Au (Fm-3m), (001) surface, 8.3 Å film by EAM (force field) => surface energy 0.6 J/m² [experimental value: Au (Fm-3m): mean surface energy = 1.41 J/m² (at melting point, in vacuum, zero creep)]
(110) In2PAs surface (I-42d), 12.9-Å-thick slab by PET-OMat-S+D3(BJ) (machine-learned potential) => surface energy 0.7 J/m²
(100) Sc5InN6 surface (C2/m), 14.3-Å-thick slab by PET-MAD-S 1.6 (machine-learned potential) => surface energy 3.0 J/m²
(100) ZrO2 surface (P42/nmc), 9.0-Å-thick slab by DFT-LDA (remark: doubtful: it includes the strain energy of another functional's geometry) => surface energy 1.8 J/m² [experimental value: ZrO2 (tetragonal, P42/nmc): mean surface energy = 0.9 J/m² (powder, nanostructure, surface enthalpy, nanocrystalline, area from XRD crystallite size, oxide melt solution calorimetry)]
(11-20) FePd surface (R-3m), 8.1-Å-thick slab by GGA-PBEsol (remark: doubtful: it includes the strain energy of another functional's geometry) => surface energy 2.2 J/m²
(10-10) NbTiN2 surface (P-3m1), 5.0-Å-thick slab by r²SCAN (remark: doubtful: it includes the strain energy of another functional's geometry) => surface energy 1.9 J/m²
(001) TiAl4 surface (Immm), 21.1-Å-thick slab by EAM (force field) => surface energy 0.9 J/m²
(110) Li3Ag surface (Fm-3m), 11.3-Å-thick slab by r²SCAN (remark: doubtful: it includes the strain energy of another functional's geometry) => surface energy 0.6 J/m²